Calculated properties

Crystal, Space group, System, Theory, Remark, Result
interstitial Fe in organosilicate glass (SiCOH) with a CH3/Si ratio of 2/3, -, "q = +2, midgap Fermi level, mean over the most stable site in each supercell", HSE06 on r2SCAN geometries, not checked against measurements; the glass is a bond-switching model, solution energy with a gas-phase Fe atom as reference -0.62 eV
niobium disilicide, P6₂22, "Bi incorporated on the Si sublattice, chemical potentials bounded by the elemental phases or spontaneous vacancy formation, competing compounds not considered", RPBE on r2SCAN geometries, not checked against measurements, heat of solution of bulk bismuth at the Nb-rich limit 2.18 eV; heat of solution of bulk bismuth at the Si-rich limit 2.97 eV
Al₃Ru₂, I4/mmm, "K incorporated on the Ru sublattice, chemical potentials bounded by the elemental phases or spontaneous vacancy formation, competing compounds not considered", RPBE on r2SCAN geometries, not checked against measurements; may not be converged with the cell's size, heat of solution of bulk potassium at the Ru-rich limit 6.67 eV; heat of solution of bulk potassium at the Al-rich limit 4.99 eV
trinickel silicide, Pm3̄m, "Ga incorporated on the Si sublattice, chemical potentials bounded by the elemental phases or spontaneous vacancy formation, competing compounds not considered", r²SCAN, not checked against measurements, heat of solution of bulk gallium at the Ni-rich limit -1.14 eV; heat of solution of bulk gallium at the Si-rich limit 0.60 eV
titanium disilicide, Cmcm, "V_Si–P complex, energetically preferred Si site, 2 Si and 6 Ti around P, vacancy creation energy counted, P supplied by PH₃ giving off H₂, removed Si transferred to its elemental reservoir", RPBE on rescaled r2SCAN geometries, not checked against measurements, solution energy E_sol excluding zero-point energy 0.15 eV; heat of solution with the ZPE correction calculated in r2SCAN -0.02 eV
TaC, Fm-3m, Sn on C's site, optB86b-vdW on r2SCAN geometries, not checked against measurements, dissolution energy of Sn with bulk Sn and diamond as reference states 8.40 eV
an extra Cr atom in amorphous Si3N4, -, "charge +1, Fermi level at mid-gap, mean over cells' lowest sites", HSE06 on r2SCAN geometries, not checked against measurements; a learned potential made the glass; the guest binds to a flaw of the glass in some cells; the glass settled further in some cells, solution energy with a gas-phase Cr atom as reference -2.17 eV
Y₂Si₂O₇ glass, -, "one Ne atom, most favorable site in one cell, center to nearest glass atom 2.5 Å before insertion, shortest contact after insertion 2.59 Å for Ne–O", r2SCAN+rVV10, not checked against measurements; a learned potential made the glass, incorporation energy relative to the isolated gas species (negative if bound) 0.00 eV; ZPE correction to the solution energy 0.03 eV